PBEsol predicts that a (110)-oriented surface of SmCd intermetallic (Pm3̄m, No. 221) (5.5 Å thick) (remark: doubtful: it includes the strain energy of another functional's geometry) has an E_surf of 0.55 J/m^2.
r²SCAN predicts that the (10-10) surface of wurtzite CdTe (P63mc) (7.9 Å film) has an E_surf of 0.23 J/m^2.
MACE-MPA-0 (machine-learned potential) gives rock-salt scandium(III) nitride (001) (20.3 Å thick) an E_surf of 1.39 J/m^2.
r²SCAN predicts that a (100)-oriented surface of AgCuIn₄ intermetallic (I422, No. 97) (6.8 Å thick) has an E_surf of 0.53 J/m^2.
PBEsol gives Ga₂Al₂P₂AsSb (010) (Cm, No. 8) (10.0 Å thick) an E_surf of 0.70 J/m^2.
AM05 predicts that a (010)-oriented surface of Sc₂In₂AlN₅ (scandium indium aluminum nitride) (Imm2, No. 44) (9.1 Å thick) (remark: doubtful: it includes the strain energy of another functional's geometry) has an E_surf of 1.08 J/m^2.
PET-OMat-S (machine-learned potential) predicts that a (101̄1)-oriented surface of Fe₄Co intermetallic (R3̄m, No. 166) (4.2 Å thick) has an E_surf of 2.95 J/m^2.
PBEsol gives ordered Mg₀.₂₅Cd₀.₇₅Te (112̄0) (R3m, No. 160) (9.2 Å thick) an E_surf of 0.29 J/m^2.